First-principles data

With hybrid DFT (HSE06), we obtain for Ag$_2$CdSiSTe$_3$ (space group #8) (Cm-ordered, unlike-pair fraction 50%) a calculated E$_g$ of 1.48 eV.
With DFT (LDA), we obtain for PtTiGeSi (space group #99) a density of states within about 0.2 eV of the Fermi energy of 0.704 states/eV per atom and a Fermi velocity averaged over the Fermi surface of 4.039 10⁵ m/s.
Calculations on Ag3AlS4 (space group Pc) with hybrid DFT (HSE06) (remark: doubtful: it includes the strain energy of another functional's geometry) yield an E − E(I$\bar{4}$2m ordering) of 1.072 meV atom⁻¹.
With GFN1-xTB (tight binding), we obtain for MoSe$_2$ (space group #187) (remark: doubtful: it relaxed to a cell whose proportions differ from the given one's by over 8%) an average volume per atom of 20.8 Å³/atom.
With DFT (r2SCAN), we obtain for Rb$_4$CsH$_5$ (space group #166) a cell length a of 4.293 Å, a lattice parameter c of 52.78 Å, a ρ$_{calc}$ of 2.838 g/cm^3 and an avg. NN distance r$_{NN}$ of 3.026 Å.
Calculations on Ca$_3$GeO$_5$ (space group #140) with DFT (r2SCAN) yield a formation energy of -2.81 eV/atom.
Calculations on La4Zn4Mg3In (space group Pm) with DFT (PBEsol) yield a formation energy of -0.26 eV/atom.
With DFT (PBEsol), we obtain for TaNi4Al5 (space group P4/mmm) a lowest zone-center optical phonon frequency (negative if imaginary) of 79.02 1/cm.